* amorphous Mg0.5Ti0.5O1.09N0.27 gate dielectric on GaN: dielectric-dependent PBE0 (remark: a learned potential made the glass) calculated band gap of the dielectric 4.204 eV
* amorphous Ca0.8Si0.2O1.2 gate dielectric on single-layer WSe2: dielectric-dependent PBE0 (remark: a learned potential made the glass; this method failed its lab check) calculated band gap of the dielectric 5.917 eV